DFT results

* PtLaAs (space group P-6m2): GGA-PBEsol heat of formation -1.3 eV atom⁻¹
* AlB3P2Bi2 (space group Cmm2): GGA-PBEsol heat of formation 0.4 eV atom⁻¹